(31-1) Y<sub>2</sub>Zr<sub>2</sub>N<sub>3</sub> surface (space group #12) by r2SCAN -> E<sub>ad</sub> (intact H<sub>2</sub>, r2SCAN) -0.12 eV